| Formula | Space group | Case | Method | Remark | Result |
|---|---|---|---|---|---|
| wurtzite aluminum nitride | No. 186 | vanadium incorporated on the aluminum sublattice, neutral, 2 unpaired electrons, 1e20 defects/cm³, averaged over directions | HSE06 (partly with r2SCAN force constants) + T-matrix and Boltzmann transport | the same calculation in r2SCAN missed its lab check; leaves out scattering by the defect's spin or reorientation | phonon thermal conductivity at 300 K with the defect's mass mismatch but unchanged force constants 244 W/m·K; κ_L (300 K, defect IFC perturbation only) 255 W/m·K |
| Si(111), with one H on each top Si atom, then modified (H replaced by Cl: 0.9 per nm²) | - | recoil ejection of Cl from the surface, kick along the outward normal to the Cl atom, which has 1 Cl-Si bond to the surface and is outermost, 1.15 nm² cell at 0 K | r2SCAN+rVV10 on r2SCAN geometries | the same calculation in r2SCAN missed its lab check on differences between elements' cohesive energies | frozen-geometry removal energy E_rem of neutral Cl 4.26 eV |
| β-silicon nitride | No. 176 | nearest-neighbor C_Si–Oᵢ pair, charge -2, atom: O with 1 C at 1.23 Å, part of the defect | r2SCAN | - | ground-state partial charge on oxygen from Bader analysis -1.25 e |
| the intrinsic stacking fault on (1 1 1) with displacement vector 1/6[1 1 -2] in fcc Cu | - | - | r2SCAN | - | largest interstitial void radius (void center to nearest nucleus) 1.79 Å |
| pre-reactive complex for HfCl₄ + Si(OH)(CH₃)(OSiH₃)₂ → Hf(OSi(CH₃)(OSiH₃)₂)Cl₃ + HCl (gas phase) | - | singlet; second reactant: a molecular model of a silanol beside a methyl; surface modeled: a low-k organosilicate | ωB97X-D3(BJ) | - | scissile Hf–Cl bond distance 2.43 Å; Hf–Cl Mayer BO (bond cleaved in the reaction) 0.93; scissile H–O bond distance 0.97 Å; H–O Mayer BO (bond cleaved in the reaction) 0.89; r(Hf–O) for the bond made in the reaction 2.34 Å; Hf-O MBO (bond formed on reaction) 0.34 |
| solid Zn(hmds)2 | - | molecular crystal, space group P21/c, 4 formula units per primitive cell | rev-vdW-DF2 | this method missed its lab check on differences between like compounds; probably too high, as the crystal has no thermal expansion or disorder; a very soft mode may overstate the entropy and pressure | entropy of sublimation at 298 K and 1 bar 264 J/(mol K) |
| Q³ α-cristobalite SiO₂(101) surface (4.9 SiOH nm⁻²) | - | band of the O-H stretch of weakly hydrogen-bonded OH bonded to Si (the higher in wavenumber of 2 such; 4 modes per cell) at the reacting site after the step O-H* + MoOCl4 → O-MoOCl3* + HCl, 1.6 nm² cell | rev-vdW-DF2 | the product may have lower forms | average length of the stretching bonds 0.975 Å |
| H atom transfer from adsorbed CH₂CC to the Al-terminated Al₃Ta(110) surface, leaving CHCC* | - | - | harmonic transition-state theory on r2SCAN+rVV10//rev-vdW-DF2 | the same calculation in rev-vdW-DF2 missed its lab check on barriers | log10(k_f/s⁻¹) at 200 °C 1.2; log10(k_f/s⁻¹) at 300 °C 3.2; log10(k_f/s⁻¹) at 400 °C 4.7; log₁₀(k_−1/s⁻¹), reverse step, per site with θ = 1 for each reacting adsorbate, T = 300 °C 1.6 |
| zinc blende GaN with Sb on 25% of the cation sites | - | stress-free, one quasi-random Ga36Sb12N48 cell | r2SCAN+rVV10 | - | mean atomic charge of Ga from Bader analysis 1.64 e; mean atomic charge of Sb from Bader analysis 1.50 e; mean atomic charge of N from Bader analysis -1.60 e |
| cubic yttria | - | Be_Y, on the 8a site with 6 O neighbours at a mean 2.28 Å | r2SCAN with HSE06 band edges + a polaron self-interaction correction | such peaks were too low in GaN; this method missed its lab check on levels | emission peak energy for radiative electron capture in charge state 0 3.03 eV |
| SiCl₃OSiCl₂ + Cl⁻ channel of DEA to gaseous (SiCl₃)₂O | - | parent molecule: hexachlorodisiloxane | r2SCAN-D4//ωB97X-D3(BJ) | not checked against measurements | thermodynamic threshold (T = 0 K) 1.11 eV |
| InGaZnO₄ (space group R3m) with 4% Hf substitution on the Ga sublattice (4.9×10²⁰ cm⁻³) | - | crystal with Ga and Zn in separate layers, periodic array of neutral dopants, at the undoped r2SCAN lattice, no spin-orbit coupling | TASK on r2SCAN geometries | not checked against measurements | ε_F − ε_c 0.706 eV |
| reaction Ru(dmbd)* → Ru(CH3C(CH)C(CH2)CH3)* + H* on Ru(0001) | - | dmbd: 2,3-dimethylbutadiene | harmonic transition-state theory on rev-vdW-DF2 | this method missed its lab check on barriers | log10(k_f/s⁻¹) at 200 °C 9.9; log10(k_f/s⁻¹) at 300 °C 10.3; log10(k_f/s⁻¹) at 400 °C 10.5; log₁₀(k_−1/s⁻¹), reverse step, per site with θ = 1 for each reacting adsorbate, T = 300 °C 8.0 |
| first transition state in the aqueous oxidation of the Ge-Ge bond of GeF3-GeH3 (a cluster model of germanium) by peracetic acid | - | 3 further explicit waters, etchant at 1 mol/L, multistep oxidation; at this point: Ge-O forms, Ge-Ge breaks and H transfer | ωB97M-V/SMD//B3LYP-D4 | - | Wiberg bond index of the Ge–Ge bond to the leaving group 0.87; net atomic charge of the germanium centre from intrinsic atomic orbitals 1.48 e; intrinsic atomic orbital (IAO) charge of the departing germanium 0.37 e |
| hydroxylated m-ZrO₂(1̄11) at a bridging OH coverage of 4.5 nm⁻² | - | C atom (in C4H12NSi; bonded to 3 H and C; one of 2 alike) of the adsorbed product of the step O-H* + SiH2(NEt2)2 → O-SiH2(NEt2)* + HNEt2, coverage 0.75 per nm² | r2SCAN ΔSCF on r2SCAN+rVV10 geometries | not checked against measurements; the product may have lower forms | core-level C 1s binding-energy shift (relative to C bonded to 3 H and C in gaseous SiH2(NEt2)2) -0.58 eV; initial-state part of the C 1s shift (relative to C bonded to 3 H and C in gaseous SiH2(NEt2)2) 0.36 eV; final-state (screening) part of the C 1s shift (relative to C bonded to 3 H and C in gaseous SiH2(NEt2)2) -0.94 eV |
| pyrrole adsorbed on fluorinated α-Al2O3(0001), with 15.3 bridging F per nm² | - | coverage 0.73 per nm², intact | RPBE-D3//r2SCAN+rVV10 | not checked against measurements | adsorption energy E_ads (negative = exothermic) -0.31 eV |
| h-boron nitride | - | Pb_B | DD-RSH-CAM | - | closest lead–nitrogen distance, charge state -2 2.15 Å; Δr(Pb) from the lattice site, q = -2 0.93 Å |
| gaseous AlMe(tBu) | - | name: (tert-butyl)(methyl)aluminium | ωB97X-D3(BJ) | - | vibrational zero-point energy 4.252 eV |
| gaseous OsOCl2⁻ | - | doublet, anion of: dichlorooxoosmium | B2GP-PLYP-D3(BJ)//ωB97X-D3(BJ) | - | electronic energy of the quartet relative to the doublet 0.46 eV |
| In_Hf near the a-HfO₂/a-InGaZn₄O₇ interface | - | 1.1 Å into the amorphous HfO2 from interface 1, at a site bonded to 7 O | HSE06 | one site in one model; this method missed its lab check | isotropic O-17 hyperfine coupling constant of the atom with the largest spin density, charge state 0 -48.5 MHz |
| monolayer MoS2, after adsorbing 8.6 Cl per nm² | - | 1.40 nm² cell | HSE06//r2SCAN+rVV10 | a rebuilt layer, which a real surface needn't reach | surface-modification-induced change in vacuum level relative to the electrostatic potential at the slab center 1.71 eV |
| individual He atom on a defect-free, free-standing trigonal prismatic (1H) TaS₂ monolayer | - | at the transition state for passing through | rev-vdW-DF2 | - | separation from the middle plane of the host sheet 1.23 Å; net Bader charge of helium -0.09 e; nearest-neighbor distance from guest He to sheet S 2.18 Å; nearest-neighbor distance from guest He to sheet Ta 2.30 Å; enlargement of the opening, measured as the mean in-plane movement of the guest's nearest neighbours away from it 0.11 Å; maximum displacement magnitude u_max among sheet atoms 0.29 Å |
| hexagonal gallium(III) nitride | - | nearest-neighbor O_N–Fᵢ pair, charge +1, spin 1/2, about C1 symmetry, nucleus: F with 1 Ga at 1.84 Å, part of the defect, 2.18 Å from the atom with the most spin | HSE06 | this charge is never the stable one; in a test radical the isotropic part was over 25% off the all-electron value | principal fluorine-19 hyperfine coupling closest to zero 182 MHz; intermediate-magnitude principal value of the ¹⁹F hyperfine tensor 183 MHz; largest-magnitude ¹⁹F HFC tensor principal component 537 MHz; A_FC^core(¹⁹F) -76.7 MHz |
| amorphous phase of In-Ga-Zn-O with 1:2:1 cation stoichiometry | - | 12 O atoms (those within 4 Å of the defect) at an O vacancy (charge +2; the missing O was bonded to 1 In and 2 Ga; nearest metals Ga at 2.0 Å, In at 2.4 Å, Ga at 2.6 Å, Zn at 2.6 Å and In at 3.2 Å) | r2SCAN | not checked against measurements; a learned potential made the glass; includes a lasting rearrangement of the glass; without the cell's charged background, about 0.2 eV higher per unit of positive charge | mean initial-state O 1s core-level shift (CLS) in binding energy vs. the same atoms without the defect 0.07 eV |
| nickel monosilicide (NiSi) | No. 62 | freestanding 1.28-nm-thick (100)-oriented thin film, 20 atomic layers, both faces Si-terminated and cut 0.87 Å above the next Ni layer | PBEsol on rescaled r2SCAN geometries | this method missed its lab check on elements' work functions | work function 4.91 eV |
| gas-phase oxidative addition IrCp(CO) + HI → IrHCpI(CO) | - | - | ωB97X-D3(BJ) | - | distance in the product between the formerly bonded I and H atoms 2.88 Å; residual I···H Mayer bond order in the product after cleavage of that bond 0.03; interatomic distance R(Ir-I) of the newly created bond in the product 2.62 Å; BO_Mayer(Ir–I) of the new bond in the product 0.79; interatomic distance R(Ir-H) of the newly created bond in the product 1.58 Å; BO_Mayer(Ir–H) of the new bond in the product 0.86 |
| B-tantala | No. 15 | Re_Ta | HSE06 | spin-orbit coupling matters here, and is left out; less sure for a partly filled d or f shell; a charge may not be stable; the host's gap is unsure | donor level (+1/0) above E_v 2.82 eV; donor level (+1/0) below E_c 1.94 eV; acceptor level (0/-1) above E_v 3.05 eV; acceptor level (0/-1) below E_c 1.71 eV; triple acceptor level (-2/-3) above E_v 4.59 eV; triple acceptor level (-2/-3) below E_c 0.17 eV |
| TiN(100) (clean surface) | - | (1-ethyl-1,4-cyclohexadiene)(ethylbenzene)ruthenium adsorbed on a full inhibitor layer of 3-hexyne (bound by hexyne → C6H9* + ½ H2; 2.8 per nm²), 1.78 nm² cell | rev-vdW-DF2//r2SCAN+rVV10 | not checked against measurements | molecular adsorption energy, E(surface + molecule) − E(surface) − E(molecule) -0.73 eV |
| HfCp(NMe2)3 adsorbed on hydroxylated rutile SnO2(110), with 4.7 terminal OH and 4.7 bridging OH per nm² | - | coverage 0.78 per nm², intact | RPBE-D3//r2SCAN+rVV10 | not checked against measurements; the gap nearly closes, so it's sensitive to the cell and method; depends on the slab's thickness; at best metastable, as a reacted form is lower in r2SCAN+rVV10 | adsorption energy E_ads (negative = exothermic) -0.90 eV |
| transition state of the gas-phase ligand exchange Ru(C2H5)Cp(CO)2 + AlI3 → RuCpI(CO)2 + Al(C2H5)I2 | - | singlet path | ωB97X-D3(BJ) | - | r(Ru–C) for the bond being broken 3.11 Å; MBO(Ru–C) for the breaking bond 0.14; r(Al–I) for the bond being broken 2.57 Å; MBO(Al–I) for the breaking bond 0.80; incipient Ru–I bond distance 3.40 Å; MBO of the forming Ru–I bond 0.23 |
| gaseous LaCl3(NH3) | - | name: amminetrichlorolanthanum | ωB97M-V without VV10//ωB97X-D3(BJ) | not checked against measurements | electronic contribution to the mean static polarizability 14.8 Å3 |
| bare Ge(100), with buckled dimers (p(2×2)) | - | C atom (bonded to H and 2 C; one of 3 alike) of intact adsorbed pyridine, coverage 0.78 per nm² | HSE06 ΔSCF on r2SCAN+rVV10 geometries | less sure, as electrons probably drifted into a level that the hole pulls down | C 1s BE (vs. E_vac of the adsorbate-free surface, one-point calibration to experiment) 290.45 eV |